Crystal; Space group; Case; Functional; Remark; Result; measured
Ir1 Nb1 Ta1 V1; F-43m; -; HSE06; -; lowest optical phonon at the zone centre (negative if imaginary) 153.3 cm⁻¹; -
As2 Ca1 Mg3 N6; P1; -; r2SCAN; -; "lowest optical phonon at the zone centre (negative if imaginary) 176.8 cm⁻¹; mean electronic relative permittivity 4.513; long-wavelength refractive index (mean over directions) 2.124"; -
Bi2 Hf1 Mg1 O6; R3; -; r2SCAN; -; "lowest optical phonon at the zone centre (negative if imaginary) 72.30 cm⁻¹; mean electronic relative permittivity 5.167; long-wavelength refractive index (mean over directions) 2.273; birefringence (extraordinary less ordinary index) -0.057"; -
H2 Ni1 Ti2; I4/mmm; -; r2SCAN; -; lowest optical phonon at the zone centre (negative if imaginary) 177.8 cm⁻¹; -
La3FeSb; P4mm; -; PET-OMat-S (machine-learned potential); -; lowest optical phonon at the zone centre (negative if imaginary) 50.08 cm⁻¹; -
Au1 In1 Sn1; R-3m; -; MACE-MPA-0 (machine-learned potential); -; lowest optical phonon at the zone centre (negative if imaginary) 35.04 cm⁻¹; -
S2 Se1 Zn3; P31m; -; PBEsol; -; "lowest optical phonon at the zone centre (negative if imaginary) 62.29 cm⁻¹; mean lattice thermal conductivity at 300 K 17.39 W/(m K); lattice thermal conductivity across the c axis at 300 K 17.72 W/(m K); mean lattice thermal conductivity at 300 K with a single isotope of each element 18.22 W/(m K)"; -
As4 Cd1 Ge2 Mg1; I-4; -; PET-OMat-S (machine-learned potential); -; lowest optical phonon at the zone centre (negative if imaginary) 50.95 cm⁻¹; -
Al3 Ga2 In1 Sb6; P3m1; -; PET-OMat-S (machine-learned potential); -; "lowest optical phonon at the zone centre (negative if imaginary) 25.96 cm⁻¹; mean lattice thermal conductivity at 300 K 11.91 W/(m K); lattice thermal conductivity across the c axis at 300 K 13.35 W/(m K); lattice thermal conductivity along the c axis at 300 K 9.045 W/(m K); mean lattice thermal conductivity at 300 K with a single isotope of each element 12.05 W/(m K)"; -
Cd1 Ge1 Rb2 Se4; I-42m; -; PET-OMat-S (machine-learned potential); -; lowest optical phonon at the zone centre (negative if imaginary) 44.23 cm⁻¹; -
Be2 F5 Rb1; C2; -; PBEsol; -; "lowest optical phonon at the zone centre (negative if imaginary) 47.19 cm⁻¹; mean electronic relative permittivity 1.883; long-wavelength refractive index (mean over directions) 1.372"; Be2 F5 Rb1 (phase not stated): refractive index 1.332 (mean index)
Ca1 Ga3 Ir1; I4mm; -; PET-OMat-S (machine-learned potential); -; lowest optical phonon at the zone centre (negative if imaginary) 69.61 cm⁻¹; -
Ni3Si; Pm-3m; +4.5% shear strain between [110] and [001]; GFN1-xTB (tight binding); -; lowest optical phonon at the zone centre (negative if imaginary) -77.94 cm⁻¹; -
Cd1 Hg1 Mn2 Te4; P3m1; -; HSE06; not the ground state; lowest optical phonon at the zone centre (negative if imaginary) 22.35 cm⁻¹; -
S1 Te1 Y2; R-3m; -; PBEsol; -; "lowest optical phonon at the zone centre (negative if imaginary) 125.8 cm⁻¹; resistivity from phonons at 300 K (in the basal plane) 36.07 μΩ cm; resistivity from phonons at 300 K (along c) 156.4 μΩ cm; electron-phonon coupling constant λ 0.275; electrons' mean free path at 300 K 9.824 nm"; -
Ta2Nb4CN2; C2; -; SevenNet-0 (machine-learned potential); -; lowest optical phonon at the zone centre (negative if imaginary) 97.14 cm⁻¹; -